* Rh2Ni5Al7 (space group P2/m): HSE06 hybrid DFT density of states within about 0.4 eV of the Fermi energy 0.298 states/eV per atom
* Ca3Ni4Cu4 (space group I-42m): r2SCAN+rVV10 density of states within about 0.4 eV of the Fermi energy 0.638 states/eV per atom
* LaAg3Al2 (space group P6/mmm), Zn_Al defect, on 1 of 12 sublattice sites: BLYP density of states within about 0.4 eV of the Fermi energy 0.587 states/eV per atom
* δ-MoN (space group P63mc), Fe substituting for Mo (site 1 of 2), 1 in 16: r2SCAN+rVV10 density of states within about 0.4 eV of the Fermi energy 0.382 states/eV per atom, spin polarisation in the vicinity of the Fermi level -2.83 %, net μ_spin per cell 2.03 μ_B, max. atomic spin moment ms 2.962 μ_B